- InAlGaN3 (Pmn21): HSE06 hybrid DFT InGa2N3–InAl2N3 mixing energy (Pmn21 endmembers as reference) -8.112 meV per atom